hybrid DFT (HSE06) predicts that Fe(Al) in AlN (q = +1, spin state 2S = 4) (remark: one k-point may split these falsely by several percent) has an on-site force constant of Fe (softest direction) of 17.6 eV/Å², an on-site force constant of Fe (intermediate direction) of 21.9 eV/Å² and an on-site force constant of Fe (stiffest direction) of 22.0 eV/Å². DFT (r2SCAN) gives Fe(i) in 4H-SiC [P6_3mc] (4H structure, net charge +2) an on-site force constant of Fe (softest direction) of 22.5 eV/Å², an on-site force constant of Fe (intermediate direction) of 28.2 eV/Å² and an on-site force constant of Fe (stiffest direction) of 28.2 eV/Å². DFT-PBEsol predicts that Fe(In) in ZnInGaO4 [R3m] (ordered structure, neutral charge state, 5 unpaired electrons) has an on-site force constant of Fe (softest direction) of 6.2 eV/Å², an on-site force constant of Fe (intermediate direction) of 11.5 eV/Å² and an on-site force constant of Fe (stiffest direction) of 11.5 eV/Å². DFT (r2SCAN) gives Fe(Sn) in cassiterite (SnO2) (q = +1, spin state 2S = 3) an on-site force constant of Fe (softest direction) of 19.1 eV/Å², an on-site force constant of Fe (intermediate direction) of 20.9 eV/Å² and an on-site force constant of Fe (stiffest direction) of 29.1 eV/Å². DFT (r2SCAN) predicts that Fe(In) in InAs (charge q = 0, 2S = 5) (remark: the host's gap nearly or wholly closes in this functional) has an on-site force constant of Fe (in any direction) of 7.7 eV/Å². hybrid DFT (HSE06) predicts that Fe(Si) in β-Si3N4 (q = -1, spin state 2S = 5) (remark: its small supercell probably lowers the symmetry) has an on-site force constant of Fe (softest direction) of 21.1 eV/Å², an on-site force constant of Fe (intermediate direction) of 23.6 eV/Å² and an on-site force constant of Fe (stiffest direction) of 27.9 eV/Å². DFT-PBEsol predicts that Fe on Ge's site in zinc-blende GeSi [F-43m] (ordered model, neutral) (remark: from a small supercell, whose images affect the defect strongly) has an on-site force constant of Fe (in any direction) of 15.7 eV/Å².